BaO4 (No. 15) by r2SCAN => mean distance from Ba to its 14 nearest neighbours 2.919 Å
Al3Cu6Sr2Ba (No. 12) by r2SCAN => mean distance from Ba to its 14 nearest neighbours 3.498 Å, mean distance from Sr to its 14 nearest neighbours 3.485 Å